First-principles data

binary-encounter-Bethe (BEB) theory on Hartree-Fock orbitals with an ωB97M-V threshold run on gaseous COBr, name: bromooxocarbon (remark: this method missed its lab check) finished: peak total electron-impact ionization cross section = 6.48 Å²